Simulation summary

PBEsol on HSE06 geometries predicts that a pair made of substitutional Al and substitutional Mg in C (#227) (charge +1, spin 1, about C3v symmetry) (remark: such values missed their lab check; not corrected for spin contamination) has an electron spin dipole-dipole part of the fine-structure parameter D of 2022 MHz and a magnitude of the spin-spin contribution to the fine-structure parameter E of 0.00 MHz.

DD-PBE0 on HSE06 geometries predicts that a pair made of Li on the Mg site and N on the O site in MgO (#225) (charge 0, spin 1, about C2v symmetry) (remark: such values missed their lab check; not corrected for spin contamination; values under 150 MHz may be the supercell's) has an electron spin dipole-dipole part of the fine-structure parameter D of 42420 MHz and a magnitude of the spin-spin contribution to the fine-structure parameter E of 132 MHz.

r2SCAN on HSE06 geometries predicts that N on P's site next to a vacancy of Ga in zinc-blende GaP (F-43m) (charge -1, spin 1, about C3v symmetry) (remark: such values missed their lab check; not corrected for spin contamination) has an electron spin dipole-dipole part of the fine-structure parameter D of 765 MHz and a magnitude of the spin-spin contribution to the fine-structure parameter E of 0.00 MHz.

PBEsol on HSE06 geometries gives a pair made of a C-on-Si antisite defect and the Si vacancy in zinc-blende SiC (3C polytype, charge -1, spin 3/2, about Cs symmetry) (remark: such values missed their lab check; not corrected for spin contamination; values under 150 MHz may be the supercell's; D's sign means little) an electron spin dipole-dipole part of the fine-structure parameter D of -271 MHz and a magnitude of the spin-spin contribution to the fine-structure parameter E of 78 MHz.